## Bi2CaBa3O9 (P-3m1, No. 164)
r2SCAN meta-GGA results
magnitude of the Bi quadrupole coupling constant: 130 MHz
highest Bi NQR frequency: 21.6 MHz

## InNaRb2As2 (Ibam, No. 72)
r2SCAN+rVV10 results
magnitude of the Na quadrupole coupling constant: 2.14 MHz
highest Na NQR frequency: 1.07 MHz
main component Vzz of the EFG tensor at In: 1.08 ×10²¹ V/m²
η of the EFG at In: 0.63
magnitude of the In quadrupole coupling constant: 20.1 MHz
highest In NQR frequency: 3.23 MHz